Relaxed structures from a DFT study of the Zn vacancy at the Se core of the 30° Shockley partial in ZnSe (F-43m)

They can include metastable forms and reference structures, such as a clean host or a free molecule. Learned potentials proposed many of the starting structures, and made any amorphous part.

The defect in the dipole's cell (Se288Zn287, charge +3, net moment 1 μB), relaxed in r2SCAN:
575
Lattice="21.4935 -19.6491 0.9503 20.2659 19.6491 -1.1305 0 0 16.0278" pbc="T T T"
Se 11.005 9.379 -0.521
Zn 27.233 10.228 -0.528
Se 27.232 12.669 -0.496
Se 15.698 6.121 -0.363
Zn 24.959 6.963 -0.408
Se 17.987 9.387 -0.368
Se 24.934 9.405 -0.43
Zn 13.332 10.193 -0.425
Zn 20.3 10.203 -0.37
Se 13.352 12.662 -0.425
Se 20.299 12.656 -0.351
Zn 15.681 13.468 -0.356
Zn 22.605 13.476 -0.383
Zn 22.733 3.685 -0.258
Se 22.665 6.13 -0.342
Zn 18.018 6.934 -0.333
Se 22.629 15.928 -0.322
Zn 18.061 16.765 -0.265
Se 20.442 2.854 -0.233
Se 25.246 -0.425 -0.06
Zn 20.628 0.411 -0.069
Zn 27.492 0.463 -0.085
Se 11.529 -0.567 0.046
Se 18.335 -0.417 -0.048
Se 23.119 -3.684 0.102
Zn 18.479 -2.867 0.092
Zn 25.431 -2.882 0.131
Se 16.177 -3.694 0.155
Se 30.202 -3.628 0.24
Se 13.928 -6.981 0.341
Se 27.865 -6.953 0.261
Zn 30.184 -6.128 0.336
Zn 11.592 -3.078 0.252
Zn 9.304 -6.265 0.508
Se 9.307 -3.816 0.553
Zn 32.553 -2.912 0.581
Se 37.225 -3.717 0.666
Zn 4.656 -2.88 0.785
Se 39.69 -0.423 0.813
Se 32.77 -0.416 0.859
Zn 37.407 0.418 0.86
Se 4.653 -0.435 0.973
Zn 2.402 0.445 0.977
Se 37.584 2.867 1.062
Zn 5.13 3.656 1.231
Zn 33.084 3.793 1.206
Se 33.069 6.211 1.272
Zn 30.742 0.669 1.41
Zn 7.513 6.906 1.424
Se 9.958 2.803 1.501
Se 30.756 3.035 1.457
Zn 28.414 7.022 1.46
Se 28.408 9.453 1.467
Zn 26.066 13.475 1.525
Zn 12.274 3.663 1.649
Se 12.201 6.115 1.559
Se 26.134 6.159 1.592
Zn 14.525 6.933 1.632
Se 14.505 9.391 1.586
Se 21.465 9.393 1.631
Zn 16.827 10.201 1.633
Zn 23.769 10.215 1.582
Se 16.837 12.66 1.647
Se 23.763 12.662 1.604
Se 7.975 -0.573 1.745
Se 16.959 2.858 1.742
Zn 26.165 3.722 1.669
Se 19.191 6.124 1.677
Zn 21.498 6.945 1.661
Zn 19.156 13.479 1.66
Se 19.199 15.936 1.729
Zn 21.513 16.773 1.706
Se 23.901 2.857 1.754
Zn 19.27 3.676 1.759
Se 21.787 -0.42 1.949
Se 28.708 -0.408 1.944
Zn 17.153 0.417 1.927
Zn 24.071 0.414 1.928
Se 14.844 -0.417 1.96
Zn 10.101 0.405 2.003
Se 24.256 -16.768 2.12
Zn 19.638 -15.94 2.141
Se 19.634 -3.682 2.106
Zn 15.01 -2.87 2.142
Zn 21.941 -2.871 2.095
Se 19.703 -13.49 2.214
Se 26.67 -13.532 2.243
Zn 22.023 -12.67 2.2
Se 22.044 -10.215 2.218
Zn 24.365 -9.408 2.239
Se 17.39 -6.947 2.233
Se 24.357 -6.947 2.201
Zn 19.702 -6.135 2.187
Zn 26.676 -6.149 2.247
Se 26.64 -3.676 2.156
Zn 28.962 -2.894 2.201
Zn 15.126 -12.649 2.296
Se 29.022 -10.268 2.331
Se 15.109 -10.212 2.333
Zn 17.422 -9.396 2.253
Zn 12.755 -6.174 2.343
Se 12.718 -3.719 2.295
Zn 31.338 -9.432 2.417
Se 31.353 -6.951 2.359
Zn 10.459 -9.409 2.479
Se 10.445 -6.968 2.524
Zn 33.688 -6.173 2.523
Zn 8.067 -2.827 2.526
Se 33.732 -3.695 2.587
Se 5.804 -3.734 2.73
Zn 36.083 -2.898 2.674
Zn 40.824 0.428 2.842
Se 36.237 -0.431 2.853
Zn 6.107 0.419 2.897
Zn 33.991 0.463 2.885
Se 1.344 -0.418 2.989
Zn 36.479 3.717 3.079
Se 6.334 2.85 3.232
Se 34.155 2.89 3.187
Zn 31.913 7.021 3.292
Zn 8.701 3.609 3.449
Se 8.691 6.083 3.441
Se 29.593 6.237 3.45
Zn 29.557 3.826 3.476
Zn 11.012 6.926 3.546
Se 11.012 9.396 3.486
Zn 27.239 10.254 3.482
Se 27.229 12.695 3.515
Se 15.707 6.131 3.646
Zn 24.962 6.973 3.6
Se 17.996 9.396 3.639
Se 24.941 9.416 3.578
Zn 13.338 10.202 3.582
Zn 20.309 10.215 3.637
Se 13.356 12.67 3.582
Zn 22.625 13.498 3.62
Se 13.469 2.863 3.677
Se 27.337 2.891 3.677
Zn 15.788 3.681 3.734
Zn 22.733 3.688 3.75
Se 22.669 6.134 3.666
Zn 18.024 6.943 3.675
Se 20.315 12.669 3.656
Zn 15.686 13.472 3.652
Se 22.665 15.952 3.69
Zn 18.066 16.764 3.744
Se 20.441 2.857 3.776
Se 11.385 -0.436 3.926
Se 18.309 -0.412 3.943
Se 25.247 -0.424 3.949
Zn 13.674 0.43 3.946
Zn 20.607 0.411 3.931
Zn 27.493 0.465 3.923
Se 20.774 -16.772 4.135
Zn 23.102 -15.939 4.127
Se 23.122 -3.683 4.112
Zn 18.46 -2.861 4.096
Zn 25.433 -2.882 4.139
Se 23.176 -13.487 4.2
Zn 18.568 -12.664 4.227
Zn 25.504 -12.683 4.235
Se 25.534 -10.221 4.245
Zn 20.889 -9.401 4.223
Se 20.866 -6.946 4.193
Zn 16.225 -6.13 4.232
Zn 23.182 -6.142 4.197
Se 16.156 -3.679 4.152
Se 30.204 -3.624 4.247
Se 16.251 -13.489 4.288
Se 18.572 -10.214 4.251
Zn 13.947 -9.398 4.341
Zn 27.859 -9.417 4.315
Se 13.92 -6.955 4.337
Se 27.866 -6.942 4.265
Zn 30.187 -6.123 4.343
Zn 11.498 -2.879 4.265
Se 11.631 -10.196 4.463
Zn 9.25 -6.094 4.511
Se 9.199 -3.636 4.528
Zn 32.555 -2.909 4.589
Se 37.229 -3.714 4.674
Zn 4.707 -2.857 4.76
Se 39.684 -0.425 4.833
Se 4.885 -0.401 4.864
Se 32.772 -0.414 4.868
Zn 37.405 0.42 4.874
Zn 2.584 0.435 4.95
Se 37.588 2.867 5.07
Zn 5.116 3.7 5.205
Zn 33.086 3.794 5.211
Se 33.072 6.212 5.273
Zn 30.744 0.672 5.417
Zn 7.505 6.949 5.408
Se 9.926 2.83 5.498
Se 30.757 3.037 5.462
Zn 28.415 7.029 5.465
Se 28.409 9.46 5.472
Zn 26.075 13.509 5.534
Zn 12.241 3.674 5.638
Se 12.201 6.128 5.568
Se 26.135 6.161 5.599
Zn 14.526 6.938 5.637
Se 14.509 9.397 5.593
Se 21.471 9.401 5.638
Zn 16.831 10.207 5.639
Zn 23.775 10.229 5.588
Se 23.774 12.677 5.613
Zn 26.164 3.724 5.675
Se 19.194 6.129 5.685
Zn 21.5 6.951 5.668
Se 16.845 12.665 5.654
Zn 19.165 13.486 5.665
Se 19.214 15.943 5.735
Zn 21.53 16.787 5.707
Se 16.963 2.862 5.755
Se 23.9 2.857 5.761
Zn 19.27 3.68 5.769
Se 21.775 -0.419 5.949
Zn 10.259 0.408 5.911
Zn 17.136 0.416 5.926
Zn 24.062 0.414 5.932
Se 14.837 -0.407 5.958
Se 28.71 -0.406 5.95
Se 24.27 -16.765 6.116
Zn 19.643 -15.941 6.148
Se 19.626 -3.679 6.107
Zn 14.973 -2.854 6.137
Zn 21.934 -2.87 6.099
Se 19.708 -13.491 6.222
Se 26.666 -13.493 6.24
Zn 22.028 -12.669 6.209
Se 22.049 -10.214 6.226
Zn 24.37 -9.409 6.246
Se 17.387 -6.941 6.233
Se 24.36 -6.947 6.208
Zn 19.699 -6.132 6.191
Se 26.642 -3.676 6.163
Zn 28.963 -2.892 6.208
Zn 15.128 -12.641 6.301
Se 15.108 -10.203 6.333
Se 29.021 -10.234 6.333
Zn 17.422 -9.39 6.258
Zn 12.737 -6.134 6.329
Zn 26.679 -6.149 6.256
Se 12.68 -3.689 6.252
Zn 31.343 -9.423 6.425
Se 31.356 -6.942 6.367
Zn 10.451 -9.375 6.465
Se 10.426 -6.932 6.484
Zn 33.691 -6.169 6.532
Se 33.736 -3.692 6.595
Zn 8.121 -2.84 6.632
Se 5.83 -3.696 6.742
Zn 36.088 -2.897 6.682
Zn 40.879 0.423 6.828
Se 8.192 -0.417 6.911
Se 36.238 -0.431 6.864
Zn 5.953 0.479 6.911
Zn 33.993 0.465 6.894
Se 1.417 -0.404 6.95
Zn 36.483 3.717 7.086
Se 6.277 2.903 7.218
Se 34.158 2.891 7.193
Zn 31.912 7.023 7.288
Zn 8.65 3.678 7.41
Se 8.67 6.135 7.428
Zn 29.557 3.826 7.48
Se 29.593 6.237 7.454
Se 11.013 9.397 7.495
Zn 27.235 10.249 7.487
Se 27.231 12.687 7.521
Zn 11.006 6.924 7.554
Zn 24.96 6.971 7.606
Se 17.993 9.395 7.646
Se 24.938 9.414 7.584
Zn 13.338 10.201 7.59
Zn 20.307 10.214 7.643
Se 13.359 12.67 7.59
Zn 22.623 13.498 7.625
Se 13.461 2.861 7.668
Se 27.336 2.89 7.683
Zn 15.777 3.684 7.738
Se 15.702 6.131 7.654
Se 22.667 6.132 7.673
Zn 18.02 6.942 7.682
Se 20.314 12.668 7.663
Zn 15.689 13.473 7.658
Se 22.661 15.95 7.697
Zn 18.075 16.768 7.748
Se 20.44 2.854 7.785
Zn 22.731 3.686 7.757
Se 18.3 -0.412 7.946
Zn 20.6 0.408 7.936
Zn 27.491 0.465 7.927
Se 11.453 -0.427 7.991
Se 25.245 -0.426 7.951
Zn 13.707 0.437 7.968
Se 20.783 -16.774 8.14
Zn 23.11 -15.943 8.125
Se 16.143 -3.676 8.143
Se 23.121 -3.685 8.114
Zn 18.45 -2.861 8.096
Zn 25.431 -2.883 8.145
Se 23.182 -13.49 8.207
Zn 18.571 -12.665 8.233
Zn 25.508 -12.678 8.245
Zn 20.891 -9.402 8.23
Se 20.866 -6.948 8.197
Zn 16.218 -6.127 8.231
Zn 23.182 -6.144 8.203
Zn 11.516 -2.851 8.249
Se 16.253 -13.488 8.29
Se 18.574 -10.215 8.255
Se 25.535 -10.217 8.258
Zn 13.943 -9.39 8.338
Zn 27.86 -9.416 8.33
Se 13.909 -6.945 8.32
Se 27.867 -6.941 8.277
Se 30.204 -3.622 8.255
Se 11.627 -10.194 8.444
Zn 30.187 -6.121 8.351
Zn 9.273 -6.161 8.519
Se 9.262 -3.728 8.583
Zn 32.555 -2.909 8.595
Se 37.236 -3.713 8.681
Zn 4.698 -2.848 8.758
Se 39.713 -0.421 8.823
Se 4.832 -0.398 8.913
Se 32.768 -0.414 8.873
Zn 37.427 0.419 8.874
Zn 2.551 0.437 8.978
Zn 9.345 0.328 9.064
Se 37.594 2.867 9.077
Zn 5.096 3.702 9.217
Zn 33.085 3.794 9.215
Se 33.068 6.212 9.274
Zn 30.739 0.67 9.421
Se 9.807 2.78 9.4
Zn 7.505 6.935 9.427
Se 30.756 3.036 9.467
Zn 28.412 7.02 9.471
Se 28.407 9.449 9.476
Zn 26.074 13.491 9.535
Zn 12.164 3.579 9.604
Se 12.17 6.062 9.571
Se 26.132 6.156 9.604
Zn 14.493 6.905 9.641
Se 14.496 9.371 9.6
Se 21.466 9.396 9.645
Zn 16.818 10.192 9.646
Zn 23.77 10.221 9.594
Se 23.77 12.67 9.62
Zn 26.164 3.72 9.681
Se 19.189 6.124 9.691
Zn 21.495 6.947 9.674
Se 16.838 12.654 9.661
Zn 19.157 13.479 9.67
Se 19.209 15.937 9.744
Zn 21.526 16.776 9.713
Se 16.956 2.855 9.759
Se 23.9 2.855 9.767
Zn 19.265 3.675 9.776
Se 21.781 -0.422 9.949
Zn 17.149 0.412 9.943
Zn 24.066 0.411 9.936
Se 14.846 -0.421 9.993
Se 28.706 -0.408 9.956
Se 24.253 -16.764 10.131
Se 19.626 -3.682 10.103
Zn 21.935 -2.873 10.101
Zn 19.651 -15.945 10.154
Se 19.71 -13.494 10.229
Zn 22.032 -12.675 10.216
Se 22.048 -10.219 10.235
Se 17.385 -6.945 10.229
Se 24.358 -6.949 10.218
Zn 19.698 -6.135 10.193
Se 26.639 -3.677 10.171
Zn 14.998 -2.872 10.15
Zn 28.961 -2.894 10.215
Se 26.662 -13.494 10.259
Zn 15.125 -12.645 10.301
Se 15.106 -10.207 10.326
Zn 17.421 -9.394 10.259
Zn 24.369 -9.412 10.258
Zn 12.752 -6.155 10.331
Zn 26.677 -6.15 10.267
Se 12.698 -3.699 10.255
Se 29.021 -10.244 10.35
Zn 31.341 -9.425 10.431
Se 31.355 -6.945 10.375
Zn 10.464 -9.429 10.468
Se 10.456 -6.993 10.483
Zn 33.69 -6.171 10.537
Se 33.734 -3.693 10.6
Zn 8.091 -2.811 10.56
Se 5.823 -3.713 10.74
Zn 36.085 -2.897 10.685
Zn 40.866 0.422 10.843
Se 36.237 -0.43 10.858
Zn 6.069 0.398 10.898
Zn 33.991 0.466 10.895
Se 8.283 -0.473 11.041
Se 1.401 -0.414 10.973
Zn 36.48 3.719 11.09
Se 6.254 2.851 11.222
Se 34.155 2.893 11.199
Zn 31.914 7.004 11.298
Zn 8.605 3.591 11.354
Se 8.675 6.071 11.444
Zn 29.556 3.819 11.487
Se 29.592 6.229 11.461
Zn 11.001 6.907 11.548
Se 11.006 9.38 11.498
Zn 27.232 10.228 11.494
Se 27.225 12.67 11.529
Zn 24.958 6.963 11.612
Se 24.933 9.405 11.59
Zn 13.332 10.191 11.593
Zn 20.3 10.207 11.649
Se 13.352 12.661 11.595
Zn 22.615 13.488 11.628
Se 13.426 2.826 11.67
Se 27.335 2.886 11.69
Zn 15.755 3.664 11.735
Se 15.689 6.113 11.657
Se 22.665 6.129 11.679
Zn 18.009 6.931 11.685
Se 17.985 9.385 11.652
Se 20.306 12.662 11.67
Zn 15.681 13.467 11.663
Se 22.656 15.944 11.71
Se 20.442 2.852 11.789
Zn 22.733 3.684 11.763
Zn 18.061 16.762 11.751
Se 18.331 -0.419 11.949
Zn 20.624 0.408 11.94
Zn 27.49 0.461 11.935
Se 25.244 -0.427 11.959
Zn 13.8 0.438 12.027
Zn 23.11 -15.947 12.143
Se 16.168 -3.695 12.147
Se 23.118 -3.686 12.12
Zn 18.471 -2.868 12.102
Se 11.555 -0.608 12.146
Se 20.782 -16.776 12.154
Se 23.181 -13.494 12.221
Zn 18.567 -12.665 12.236
Zn 20.886 -9.402 12.235
Se 20.861 -6.947 12.202
Zn 16.23 -6.147 12.238
Zn 23.178 -6.144 12.21
Zn 25.429 -2.884 12.152
Se 16.248 -13.487 12.296
Zn 25.508 -12.686 12.264
Se 18.568 -10.214 12.26
Se 25.534 -10.225 12.271
Zn 13.949 -9.416 12.339
Zn 27.86 -9.424 12.344
Se 13.923 -6.973 12.32
Se 27.866 -6.948 12.286
Se 30.203 -3.625 12.262
Zn 11.604 -3.062 12.34
Zn 30.186 -6.125 12.359
Se 11.632 -10.216 12.46
Zn 9.291 -6.258 12.5
Se 9.286 -3.809 12.497
Zn 32.554 -2.91 12.602
Se 37.225 -3.718 12.685
Zn 4.694 -2.883 12.748
Se 39.682 -0.426 12.821
Se 4.869 -0.423 12.928
Se 32.771 -0.415 12.879
Zn 37.403 0.421 12.876
Zn 2.55 0.419 12.984
Se 37.586 2.868 13.083
Zn 5.117 3.676 13.23
Zn 33.084 3.792 13.225
Se 33.067 6.21 13.29
Zn 30.742 0.667 13.428
Se 9.875 2.883 13.437
Zn 7.515 6.9 13.44
Se 30.755 3.033 13.476
Zn 28.412 7.009 13.478
Se 28.405 9.438 13.484
Zn 26.053 13.455 13.55
Zn 12.227 3.645 13.634
Se 12.187 6.104 13.577
Se 26.13 6.152 13.612
Se 14.499 9.382 13.607
Zn 23.768 10.208 13.601
Se 23.755 12.659 13.627
Zn 26.164 3.716 13.689
Se 19.187 6.125 13.696
Zn 14.515 6.923 13.65
Zn 21.495 6.943 13.68
Se 21.462 9.392 13.651
Zn 16.821 10.195 13.653
Se 16.834 12.655 13.667
Zn 19.152 13.476 13.678
Se 19.193 15.934 13.748
Zn 21.503 16.777 13.72
Se 16.96 2.855 13.758
Se 23.9 2.853 13.775
Zn 19.27 3.678 13.778
Zn 24.068 0.411 13.946
Se 14.941 -0.445 13.998
Se 21.783 -0.421 13.963
Se 28.707 -0.409 13.963
Se 10.319 -0.022 14.042
Zn 17.222 0.422 13.954
Se 24.266 -16.78 14.15
Se 19.63 -3.683 14.118
Zn 21.938 -2.872 14.111
Zn 19.641 -15.94 14.161
Se 19.703 -13.491 14.234
Zn 22.024 -12.67 14.222
Se 22.043 -10.215 14.24
Se 17.385 -6.948 14.246
Se 24.356 -6.95 14.224
Zn 19.698 -6.136 14.203
Se 26.638 -3.678 14.178
Zn 15.053 -2.898 14.163
Zn 28.96 -2.895 14.222
Se 26.669 -13.522 14.274
Zn 15.124 -12.646 14.312
Se 15.102 -10.208 14.343
Zn 17.418 -9.397 14.269
Zn 24.365 -9.412 14.266
Zn 26.675 -6.152 14.273
Se 12.781 -3.804 14.306
Se 29.023 -10.273 14.357
Zn 31.338 -9.437 14.437
Se 31.352 -6.955 14.381
Zn 12.777 -6.251 14.355
Zn 10.463 -9.45 14.482
Se 10.457 -7.015 14.502
Zn 33.686 -6.176 14.544
Se 33.731 -3.698 14.607
Zn 8.152 -3.491 14.554
Zn 36.082 -2.899 14.693
Se 5.796 -3.717 14.76
Zn 40.824 0.428 14.834
Se 36.236 -0.432 14.87
Zn 33.99 0.464 14.905
Se 1.349 -0.414 14.956
Zn 5.535 0.539 15.031
Zn 36.477 3.718 15.099
Se 6.32 2.807 15.245
Se 34.153 2.89 15.208
Zn 31.912 7.012 15.314
Zn 8.731 3.564 15.477
Zn 29.557 3.821 15.496
Se 8.68 6.044 15.465
Se 29.591 6.231 15.471
Zn 11.002 6.907 15.566
Se 13.448 2.85 15.678
Se 27.336 2.888 15.698
Zn 15.781 3.673 15.743
Zn 13.81 0.455 15.937
Zn 23.101 -15.941 16.149
Se 20.773 -16.773 16.158
Se 23.176 -13.49 16.222
Zn 18.564 -12.664 16.245
Zn 20.884 -9.401 16.243
Se 20.862 -6.946 16.212
Zn 23.178 -6.142 16.217
Se 16.247 -13.488 16.305
Zn 25.506 -12.692 16.271
Se 18.567 -10.214 16.27
Se 25.533 -10.23 16.274
Zn 27.86 -9.431 16.344
Zn 16.232 -6.148 16.257
Zn 13.949 -9.422 16.366
Se 11.627 -10.206 16.486
